Compound; Space group; System; Method; Result
orthorhombic YNbN2(010) slab; Pnma; 6.5 Å film; r²SCAN; density of states N(E) averaged over approximately E_F ± 0.2 eV 0.466 states/eV per atom
tetragonal YCo4Sn2Ge4; I-42m; -; SevenNet-l3i5 (machine-learned potential); cell volume per atom 17 Å³/atom
rhombohedral VP2S6; R3; sheet, 2 layers; r2SCAN+D3(BJ); net magnetic moment μ 0.1 Bohr magnetons per atom
ZrGe; Cmcm; neutral Ge interstitial, 24-atom cell; r²SCAN; maximum change in position of a host atom 0.493 Å